Computed values

Task: estimate the DFT (PBEsol) result for SnPb$_{5}$Se$_{6}$ (P-31m, No. 162).
Answer: frequency of the lowest Γ-point optical mode (negative values denote imaginary frequencies) -28.90 1/cm

Q: What does HSE06 hybrid DFT give for W$_{6}$GeSi (Pm-3, No. 200)?
A: The frequency of the lowest Γ-point optical mode (negative values denote imaginary frequencies) is 107.8 1/cm.

Task: estimate the PET-OMat-S (machine-learned potential) result for CdHg2Zn2Se5 (I-4m2) (+2% biaxial strain in the (001) plane, other dimensions held).
Answer: frequency of the lowest Γ-point optical mode (negative values denote imaginary frequencies) 23.96 1/cm

Task: estimate the DFT (PBEsol) result for Sc$_{2}$BiS$_{4}$ (C2/m, No. 12).
Answer: frequency of the lowest Γ-point optical mode (negative values denote imaginary frequencies) -49.19 1/cm

Q: What does PET-OMat-S (machine-learned potential) give for Hf$_{2}$AuAg$_{3}$ (P4mm, No. 99)?
A: The frequency of the lowest Γ-point optical mode (negative values denote imaginary frequencies) is 70.46 1/cm.

Q: What does DFT (PBEsol) give for Pb5Si3 (Cm)?
A: The frequency of the lowest Γ-point optical mode (negative values denote imaginary frequencies) is 15.46 1/cm.

Q: What does PET-OMat-S (machine-learned potential) give for Mn$_{2}$CoZn (P4mm, No. 99)?
A: The frequency of the lowest Γ-point optical mode (negative values denote imaginary frequencies) is 175.4 1/cm.

Q: What does HSE06 hybrid DFT give for Rb4HClBr2 (P2/m) (-1% uniaxial strain along [001])?
A: The frequency of the lowest Γ-point optical mode (negative values denote imaginary frequencies) is 35.40 1/cm.

Q: What does rVV10 give for SiBiS$_{3}$ (P-31m, No. 162)?
A: The frequency of the lowest Γ-point optical mode (negative values denote imaginary frequencies) is 23.79 1/cm.

Q: What does DFT (PBEsol) give for Cu$_{2}$Zn$_{4}$GeSi (P-6m2, No. 187)?
A: The frequency of the lowest Γ-point optical mode (negative values denote imaginary frequencies) is 45.83 1/cm.

Task: estimate the DFT (PBEsol) result for NbAu$_{2}$ (P6/mmm, No. 191) (at 12 GPa).
Answer: frequency of the lowest Γ-point optical mode (negative values denote imaginary frequencies) 59.65 1/cm

Task: estimate the DFT (PBEsol) result for MgZn$_{3}$S$_{4}$ (Pmm2, No. 25).
Answer: frequency of the lowest Γ-point optical mode (negative values denote imaginary frequencies) 73.09 1/cm, average κ$_{L}$ at 300 K 17.36 W/(m·K) and average lattice thermal conductivity of the isotopically pure crystal at 300 K 18.06 W/(m·K)

Task: estimate the DFT (PBEsol) result for SrYNO (P4/mmm, No. 123).
Answer: frequency of the lowest Γ-point optical mode (negative values denote imaginary frequencies) -185.9 1/cm

Task: estimate the PET-OMat-S (machine-learned potential) result for YCuNiP$_{2}$ (I-4m2, No. 119).
Answer: frequency of the lowest Γ-point optical mode (negative values denote imaginary frequencies) 73.82 1/cm

Q: What does DFT-LDA give for Cd$_{2}$ZnSeTe$_{2}$ (I-4m2, No. 119) (+3.6% shear strain between [001] and [100])?
A: The frequency of the lowest Γ-point optical mode (negative values denote imaginary frequencies) is 40.52 1/cm.

Q: What does DFT (PBEsol) give for Ag$_{2}$HgGeSe$_{3}$Te (Cm, No. 8)?
A: The frequency of the lowest Γ-point optical mode (negative values denote imaginary frequencies) is 16.70 1/cm.

Q: What does SevenNet-l3i5 (machine-learned potential) give for Cs$_{2}$NaZnF$_{6}$ (Fm-3m, No. 225)?
A: The frequency of the lowest Γ-point optical mode (negative values denote imaginary frequencies) is 61.99 1/cm.

Task: estimate the DFT (PBEsol) result for dolomite-type SrMgC$_{2}$O$_{6}$.
Answer: frequency of the lowest Γ-point optical mode (negative values denote imaginary frequencies) 90.58 1/cm, relative permittivity ε$_{r}$ (electronic contribution, averaged over directions) 2.772, long-wavelength refractive index n$_{∞}$ averaged over polarisation directions 1.665 and n$_{e}$ − n$_{o}$ -0.182

Q: What does r2SCAN meta-GGA give for KTlPb$_{2}$Cl$_{6}$ (R3, No. 146) (+3% biaxial strain in the (10-10) plane)?
A: The frequency of the lowest Γ-point optical mode (negative values denote imaginary frequencies) is 37.56 1/cm, the relative permittivity ε$_{r}$ (electronic contribution, averaged over directions) is 3.474 and the long-wavelength refractive index n$_{∞}$ averaged over polarisation directions is 1.864.

Q: What does HSEsol give for MoRu$_{2}$Ni (P-6m2, No. 187)?
A: The frequency of the lowest Γ-point optical mode (negative values denote imaginary frequencies) is 112.4 1/cm.

Q: What does HISS give for Zr$_{2}$Si (I4/mcm, No. 140) (on the lattice of Zr2Ge)?
A: The frequency of the lowest Γ-point optical mode (negative values denote imaginary frequencies) is 144.4 1/cm.

Task: estimate the r2SCAN meta-GGA result for HfPdCuSn (F-43m).
Answer: frequency of the lowest Γ-point optical mode (negative values denote imaginary frequencies) 110.6 1/cm

Q: What does PET-OMAD-S (machine-learned potential) give for CdIn$_{2}$PbAs$_{4}$ (I-42m, No. 121)?
A: The frequency of the lowest Γ-point optical mode (negative values denote imaginary frequencies) is 46.03 1/cm, the average κ$_{L}$ at 300 K is 8.638 W/(m·K), the lattice contribution to the thermal conductivity normal to the c axis at 300 K is 8.652 W/(m·K), the κ$_{L}$ along the c axis at 300 K is 8.609 W/(m·K) and the average lattice thermal conductivity of the isotopically pure crystal at 300 K is 8.690 W/(m·K).

Q: What does MACE-MPA-0 (machine-learned potential) give for Mg$_{2}$NbPd$_{3}$ (P4/mmm, No. 123) (+2% biaxial strain in the (100) plane)?
A: The frequency of the lowest Γ-point optical mode (negative values denote imaginary frequencies) is 68.03 1/cm.